Simulation summary

Compound, Symmetry, System, Theory, Remark, E_form [eV]
Ir7Pt, "Cmmm, #65", "neutral Ir monovacancy (site 3 of 4), Ir-rich environment, 32 atoms per supercell", PET-OMat-S (machine-learned potential), -, 1.60
ordered Si0.0625Ge0.9375, "P3m1, #156", "neutral Ge monovacancy (site 12 of 15), Ge-rich environment, 48 atoms per supercell", LDA, doubtful: it includes the strain energy of another functional's geometry, 2.89
Zn2GaAl3O8, "Cm, #8", "neutral Zn monovacancy (site 2 of 2), 28-atom supercell, referenced to the pure elements", r2SCAN, doubtful: it includes the strain energy of another functional's geometry, 6.16
CsLiH4SO5, "Cm, #8", "neutral O monovacancy (site 1 of 4), 24-atom supercell, referenced to the pure elements", SevenNet-l3i5 (machine-learned potential), -, 3.75
L21 VFe2Sn, -, "neutral Sn on the Fe site, 32-atom supercell, referenced to the pure elements", PBEsol, not the ground state, 3.37
cubic AlAs, -, "neutral Al on the As site, Al-rich environment, 32 atoms per supercell", r2SCAN, doubtful: it includes the strain energy of another functional's geometry, 2.94
TaSTe, "I-4m2, #119", "neutral Ta self-interstitial, 24-atom supercell, referenced to the pure elements", LAK, doubtful: it includes the strain energy of another functional's geometry, -0.68
Na2AuAs, Cmcm, "neutral Au vacancy, 32-atom cell, from the pure elements", PBE, -, 1.29
ordered W0.5Mo0.5N, "P3m1, #156", "neutral N monovacancy (next to 3 Mo and 1 W), 36-atom supercell, referenced to the pure elements", r2SCAN, -, 1.36
OsRu3B8, "Amm2, #38", "neutral interstitial N, 36-atom supercell, referenced to the pure elements", r2SCAN, doubtful: it includes the strain energy of another functional's geometry, 3.98
H-phase Ti2AlN, -, "neutral interstitial O, 32-atom supercell, referenced to the pure elements", vdW-DF-C09, doubtful: it includes the strain energy of another functional's geometry, -3.93
ordered CuI0.25Br0.75, "P-43m, #215", "neutral Cu monovacancy, 32-atom supercell, referenced to the pure elements", PET-OMAD-S (machine-learned potential), -, -0.71
epsilon-InSe, -, "neutral In on the Se site (site 1 of 2), In-rich chemical potentials, 32 atoms per supercell, biaxial ε_∥ = -2% in (0001)", PET-OMat-S+D3(BJ) (machine-learned potential), -, 1.45
wurtzite AlN, "P6_3mc, #186", "neutral N monovacancy, Al-rich environment, 36 atoms per supercell", SevenNet-0+D3(BJ) (machine-learned potential), -, 2.98
Y3Au3Sb4, "I-43d, #220", "neutral Au on the Sb site, 40-atom supercell, referenced to the pure elements", r2SCAN, -, 1.26
willemite-II Si3N4, "I-43d, #220", "neutral N monovacancy, Si-rich environment, 28 atoms per supercell", rSCAN, doubtful: it includes the strain energy of another functional's geometry, 3.85
HfTi2TaSi8, Pm, "neutral Ti-on-Si antisite (site 6 of 8), 24-atom cell, from the pure elements", SevenNet-l3i5 (machine-learned potential), -, 0.58
Co2Sb, "P4/nmm, #129", "neutral Sb on the Co site (12-fold site), Co-rich environment, 24 atoms per supercell", PBEsol, -, 1.89
KInTe2, "I4/mcm, #140", "neutral Te monovacancy, 32-atom supercell, referenced to the pure elements", r2SCAN, -, 2.23
Ti5SiN8, "I-4, #82", "neutral interstitial Li, 28-atom supercell, referenced to the pure elements", PBE, -, 0.09
YScFe4, "F-43m, #216", "neutral Fe monovacancy, 24-atom supercell, referenced to the pure elements", PBEsol, -, 2.44
PbCdI4, "P3m1, #156", "neutral I monovacancy (site 1 of 4), 24-atom supercell, referenced to the pure elements", PBE+D3(BJ), -, 2.62
HfZr3O8, Amm2, "neutral O vacancy (site 1 of 6), 24-atom cell, from the pure elements", SevenNet-0 (machine-learned potential), -, 6.27
InAlO3, "C2/m, #12", "neutral Al on the In site, 30-atom supercell, referenced to the pure elements", PBE+D3, doubtful: it includes the strain energy of another functional's geometry, -3.53
HfZrTi2N4, "Pmm2, #25", "neutral Zr monovacancy, 32-atom supercell, referenced to the pure elements", PBE, doubtful: it includes the strain energy of another functional's geometry, 3.24
ordered ZnS0.5Se0.5, "R3m, #160", "neutral Se monovacancy, 28-atom supercell, referenced to the pure elements", r2SCAN, -, 3.53
Ge3SiO8, C2/m, "neutral H interstitial, 36-atom cell, from the pure elements", PET-MAD-S 1.6 (machine-learned potential), doubtful: the cell isn't fully relaxed, 0.73
RbMgBO3, "P6_3/mmc, #194", "neutral Mg monovacancy, 36-atom supercell, referenced to the pure elements", MACE-MPA-0 (machine-learned potential), -, 4.29
Cu, "Fm-3m, #225", "neutral interstitial N, 27-atom supercell, referenced to the pure elements", AM05, doubtful: it includes the strain energy of another functional's geometry, 2.15
phenacite-type Ge3N4, -, "neutral N monovacancy (site 1 of 2), Ge-rich environment, 28 atoms per supercell", PBE+D3, doubtful: it includes the strain energy of another functional's geometry, 2.45
Th2AlH4, "I4/mcm, #140", "neutral H monovacancy, 42-atom supercell, referenced to the pure elements", MACE-MPA-0 (machine-learned potential), -, 0.62
ordered Ge1.5Si1.5N4, "Cc, #9", "neutral Si on the Ge site (site 1 of 3), 28-atom supercell, referenced to the pure elements", PBE, -, -2.30